{"formula": "Al₂Ga₃Ag₆", "sg": "No. 166", "xc": "r2SCAN", "elastic constant (C11) [GPa]": 116, "elastic constant (C12) [GPa]": 92.8, "elastic constant (C13) [GPa]": 63.9, "elastic constant (C33) [GPa]": 169, "elastic constant (C44) [GPa]": 18.8, "elastic constant (C14) [GPa]": 7.6}